DFT results

Q: What does r2SCAN give for the (101̄0) face of InRu₄Zr₃ in R3̄m?
A: The surface energy is 2.38 J/m².

Task: estimate the r2SCAN result for the (100) surface of CuSn2As3 in Cc.
Answer: surface energy 0.65 J/m²